Q: What does r²SCAN+rVV10 give for tetragonal SrGaBi2 (No. 129)?
A: The volume is 30.3 Å³/atom.

Task: estimate the r²SCAN result for tetragonal Ba4SrMg5 (No. 123).
Answer: colour CIELAB (L*) 79, colour CIELAB (a*) -6, colour CIELAB (b*) 2 and colour CIELAB (C*) 6

Task: estimate the r²SCAN result for hexagonal ScAg4In (No. 191).
Answer: interband ε2 (3 eV) 12 and interband ε2 (5 eV) 4.9

Q: What does r²SCAN give for Sr2RhPt3Ge4 (P-4m2)?
A: The electrons per atom (filled shells, Rh 4d) is 8.5, the band centre from the Fermi level (filled shells, Rh 4d) is -2.70 eV, the electrons per atom (filled shells, Pt 5d) is 9.0, the band centre from the Fermi level (filled shells, Pt 5d) is -3.91 eV, the electrons per atom (filled shells, Ge 4s) is 1.5 and the band centre from the Fermi level (filled shells, Ge 4s) is -9.03 eV.

Q: What does r²SCAN+rVV10 give for orthorhombic Cs3Cd(NO3)I4 (No. 62)?
A: The mean Bader charge (Cs) is 0.86 e, the mean Bader charge (Cd) is 0.79 e, the mean Bader charge (N) is 0.88 e, the mean Bader charge (I) is -0.61 e and the mean Bader charge (O) is -0.60 e.

Q: What does r²SCAN give for Ca3Ir4In7 (C2/m)?
A: The calculated band gap with spin-orbit coupling is 0.00 eV.

Q: What does r²SCAN+rVV10 give for monoclinic NaCa2YCl8 (No. 10)?
A: The mean Bader charge (Na) is 0.89 e, the mean Bader charge (Ca) is 1.61 e, the mean Bader charge (Y) is 2.20 e and the mean Bader charge (Cl) is -0.79 e.

Task: estimate the r²SCAN result for orthorhombic Sc3Zr2In3 (No. 71).
Answer: resistivity times mean free path along worst axis 44.0 ×10⁻¹⁶ Ω m²

Task: estimate the r²SCAN result for cubic Ba2CeRuO6 (No. 225).
Answer: nearest neighbours (Ru–O) 1.99 Å, nearest neighbours (Ce–O) 2.22 Å and nearest neighbours (Ba–O) 2.98 Å

Q: What does r²SCAN give for orthorhombic Cd(SO2)2(AsF6)2 (No. 43)?
A: The elastic constant (C44) is 8.1 GPa, the elastic constant (C55) is 9.3 GPa and the elastic constant (C66) is 16.4 GPa.

Task: estimate the r²SCAN result for Sr2Pt4ZnGe3 (P-4m2).
Answer: resistivity times mean free path along worst axis 22.1 ×10⁻¹⁶ Ω m²

Task: estimate the HSE06 result for triclinic CuC10N2H8Br4 (No. 2).
Answer: calculated least direct gap 3.19 eV

Q: What does r²SCAN give for orthorhombic Y2AgGe (No. 38)?
A: The permittivity at 633 nm (ε1) is 0.12 and the permittivity at 633 nm (ε2) is 17.

Task: estimate the r²SCAN result for Lu5Sn3O (P63/mcm).
Answer: field gradient Vzz (Sn) 10.2 ×10²¹ V/m², field gradient's asymmetry (Sn) 0.10, field gradient Vzz (O) 1.04 ×10²¹ V/m², field gradient's asymmetry (O) 0.00, quadrupole coupling size (O) 0.643 MHz and highest NQR line (O) 0.193 MHz

Task: estimate the r²SCAN+rVV10 result for triclinic K2GeTe3 (No. 2).
Answer: band centre from the valence band top (filled shells, Te 5s) -10.00 eV, electrons per atom (filled shells, Te 5p) 4.6 and band centre from the valence band top (filled shells, Te 5p) -1.34 eV

Q: What does HSE06 give for LiAg5Br8 (I-4)?
A: The calculated band gap is 0.00 eV.

Q: What does r²SCAN+rVV10 give for monoclinic ReH2Cl6 (No. 15)?
A: The electron density of states mass is 18 m_e, the effective density of conduction states at 300 K is 1.9e+21 per cm³, the distance to the next conduction band of its spin is 0.01 eV, the hole density of states mass is 15 m_e, the effective density of valence states at 300 K is 1.4e+21 per cm³ and the distance to the next valence band of its spin is 0.05 eV.

Task: estimate the r²SCAN result for monoclinic AlTaO4 (No. 14).
Answer: calculated least direct gap 2.93 eV and calculated band gap with spin-orbit coupling 2.88 eV

Task: estimate the r²SCAN+U result for monoclinic TlMn3(BO3)4 (No. 5).
Answer: electron density of states mass 0.63 m_e, effective density of conduction states at 300 K 1.3e+19 per cm³, distance to the next conduction band of its spin 0.45 eV, distance to the conduction bottom of the other spin 0.04 eV, hole mass 2.9 m_e and hole density of states mass 2.7 m_e

Q: What does r²SCAN shifted to the HSE06 gap give for tetragonal Ac2GeMoO8 (No. 82)?
A: The refractive index at long wavelengths is 2.00, the electronic permittivity is 4.01, the refractive index at 589 nm is 2.05, the birefringence at long wavelengths is 0.050, the birefringence at 589 nm is 0.058 and the Abbe number is 31.

Task: estimate the r²SCAN result for hexagonal Hf3CuAu2Zn3 (No. 189).
Answer: bulk modulus 146 GPa

Q: What does r²SCAN give for cubic MnPdCuGa (No. 216)?
A: The unscreened plasma energy of free electrons is 7.16 eV, the lowest plasmon is 13.98 eV, the plasmonic quality −ε1/ε2 at 633 nm is 1.1, the sunlight absorbed by an opaque piece is 33 %, the daylight through a 10 nm film is 50 % and the mean interband ε2 from 800 to 2500 nm is 14.

Task: estimate the r²SCAN result for triclinic La2Sb2O7 (No. 1).
Answer: electrons per atom (filled shells, Sb 5p) 1.3, band centre from the valence band top (filled shells, Sb 5p) -4.50 eV, electrons per atom (filled shells, O 2p) 4.9 and band centre from the valence band top (filled shells, O 2p) -2.78 eV

Q: What does r²SCAN+rVV10 give for trigonal CsPbSbBr6 (No. 149)?
A: The calculated band gap is 3.07 eV.

Task: estimate the r²SCAN result for Ta2V2AuC3 (P63/mmc).
Answer: quadrupole coupling size (V) 1.57 MHz and highest NQR line (V) 0.335 MHz

Q: What does HSE06 give for trigonal K3ICl2 (No. 164)?
A: The calculated band gap is 4.78 eV.

Q: What does r²SCAN give for Ba3YTi2O9 (P-3m1)?
A: The log moment slope with log volume is -0.06 and the hydrostatic bulk modulus is 134 GPa.

Task: estimate the r²SCAN+rVV10 result for monoclinic Sr2LaInSe4 (No. 10).
Answer: energy above hull 109 meV/atom, cohesive energy 4.61 eV/atom and density 5.08 g/cm³

Q: What does r²SCAN give for YZrB4 (Immm)?
A: The permittivity at 633 nm (ε1) is 9.4 and the permittivity at 633 nm (ε2) is 12.

Task: estimate the r²SCAN result for monoclinic La2Mg6Ag (No. 12).
Answer: resistivity times mean free path along worst axis 36.5 ×10⁻¹⁶ Ω m²

Q: What does r²SCAN give for tetragonal Rh4Zn2InGa (No. 123)?
A: The shear modulus is 87.0 GPa, the Young's modulus is 227 GPa, the Poisson ratio is 0.31, the density is 10.7 g/cm³, the hydrostatic bulk modulus is 194 GPa and the universal anisotropy index is 0.26.

Q: What does r²SCAN give for tetragonal Y2TiGaN (No. 123)?
A: The interband ε2 (3 eV) is 13 and the interband ε2 (5 eV) is 6.2.